Within DFT-r2SCAN, BaSr<sub>2</sub>Cd<sub>4</sub> in No. 71 is found to have an interband ε<sub>2</sub> at 0.5 eV of 80, an interband ε<sub>2</sub> at 0.75 eV of 45, an interband ε<sub>2</sub> at 1 eV of 27, an interband ε<sub>2</sub> at 1.25 eV of 21, an interband ε<sub>2</sub> at 1.5 eV of 16 and an interband ε<sub>2</sub> at 2 eV of 7.4.
Hf<sub>3</sub>Ir<sub>2</sub>CuAl<sub>3</sub> in No. 189 was studied in DFT-r2SCAN, where its interband ε<sub>2</sub> at 3 eV equals 17 and its interband ε<sub>2</sub> at 5 eV equals 12.
Within r2SCAN+rVV10, Y<sub>4</sub>SiTe<sub>2</sub>S in No. 10 is found to have an interband ε<sub>2</sub> at 3 eV of 6.9 and an interband ε<sub>2</sub> at 5 eV of 8.6.
Within r2SCAN+rVV10, Pd<sub>2</sub>IrSe<sub>6</sub> in No. 12 is found to have an interband ε<sub>2</sub> at 0.5 eV of 37, an interband ε<sub>2</sub> at 0.75 eV of 39, an interband ε<sub>2</sub> at 1 eV of 44, an interband ε<sub>2</sub> at 1.25 eV of 37, an interband ε<sub>2</sub> at 1.5 eV of 28 and an interband ε<sub>2</sub> at 2 eV of 21.
Ni3Tl2S2 in R-3m was studied in DFT-r2SCAN, where its interband ε<sub>2</sub> at 0.5 eV equals 46, its interband ε<sub>2</sub> at 0.75 eV equals 25, its interband ε<sub>2</sub> at 1 eV equals 20, its interband ε<sub>2</sub> at 1.25 eV equals 19, its interband ε<sub>2</sub> at 1.5 eV equals 18 and its interband ε<sub>2</sub> at 2 eV equals 12.
Nb<sub>5</sub>Si<sub>3</sub> in No. 193 was studied in DFT-r2SCAN, where its interband ε<sub>2</sub> at 3 eV equals 18 and its interband ε<sub>2</sub> at 5 eV equals 10.
SrTiPt2Zn in I-4m2 was studied in DFT-r2SCAN, where its interband ε<sub>2</sub> at 3 eV equals 15 and its interband ε<sub>2</sub> at 5 eV equals 7.4.
Y2Ni3CuSi4 in P-4m2 was studied in DFT-r2SCAN, where its interband ε<sub>2</sub> at 3 eV equals 11 and its interband ε<sub>2</sub> at 5 eV equals 8.9.